BaAg₂AlSe₄ in I222, no. 23, neutral v_Al, cell size N_atoms = 32 by DFT-PBEsol → D(E) averaged from about 0.4 eV below to about 0.4 eV above E_F 0.312 states/eV per atom
(100) In₄AlP₄Sb surface in I4̄m2, no. 119, 4.2 Å thick by MS0 → electron affinity 3.44 eV
(101̄0) Mg₂Ir₃Sb surface in P3̄m1, no. 164, 7.7 Å thick by DFT (r2SCAN) → D(E) averaged from about 0.2 eV below to about 0.2 eV above E_F 0.582 states/eV per atom
Ta₃Nb₃Co₇ in R3m, no. 160 by hybrid DFT (HSE06) → D(E) averaged from about 0.4 eV below to about 0.4 eV above E_F 0.688 states/eV per atom